Calculations on zinc vanadium sulfide (ZnV2S4) in Ima2, No. 46 with r2SCAN yield an electron mass (along c) of 5.7 m_e, an electron mass (along a) of 6.8 m_e and an electron mass (along b) of 10 m_e.

Calculations on Sr2ReO3N in Cmcm, No. 63 with r2SCAN yield an electrons per atom (filled shells, Re 5d) of 4.6, a band centre from the Fermi level (filled shells, Re 5d) of -4.61 eV, an electrons per atom (filled shells, O 2p) of 5.2, a band centre from the Fermi level (filled shells, O 2p) of -4.11 eV, an electrons per atom (filled shells, N 2p) of 4.1 and a band centre from the Fermi level (filled shells, N 2p) of -5.22 eV.

Calculations on lithium tantalum oxide (LiTaO3) in Pnma, No. 62 with r2SCAN yield an electron density of states mass of 1.1 m_e, an effective density of conduction states at 300 K of 3e+19 per cm³, a distance to the next conduction band of 0.56 eV, a hole mass of 3.0 m_e, a hole density of states mass of 4.2 m_e and an effective density of valence states at 300 K of 2.1e+20 per cm³.

With HSE06, we obtain for MgNb4VO12 in P1 a calculated band gap of 1.1 eV.

With r2SCAN, we obtain for cobalt rhodium arsenide (CoRhAs) in P4/nmm, No. 129 a field gradient Vzz (Co) of 2.81 ×10²¹ V/m², a field gradient's asymmetry (Co) of 0.70, a quadrupole coupling size (Co) of 28.6 MHz, a highest NQR line (Co) of 5.81 MHz, a field gradient Vzz (Rh) of -1.58 ×10²¹ V/m² and a field gradient's asymmetry (Rh) of 0.11.

Calculations on Zr2Zn3Ga3 intermetallic in Pmmm, No. 47 with r2SCAN yield an interband ε2 (0.5 eV) of 13, an interband ε2 (0.75 eV) of 12, an interband ε2 (1 eV) of 11, an interband ε2 (1.25 eV) of 11, an interband ε2 (1.5 eV) of 14 and an interband ε2 (2 eV) of 19.

With r2SCAN, we obtain for hafnium zirconium indium carbide (Hf2ZrInC) in P4/mmm, No. 123 a states at the Fermi level per eV per atom of its element (Hf 5d) of 0.66, a states at the Fermi level per eV per atom of its element (Zr 4d) of 0.80, a states at the Fermi level per eV per atom of its element (In 5s) of 0.001, a states at the Fermi level per eV per atom of its element (In 5p) of 0.034 and a states at the Fermi level per eV per atom of its element (C 2p) of 0.051.

Calculations on Y2RuRh in P4/mmm with r2SCAN yield an absorption of a small sphere in water (400 to 700 nm) of 21 μm²/μm³ and an absorption of a small sphere in water (700 to 1350 nm) of 7.0 μm²/μm³.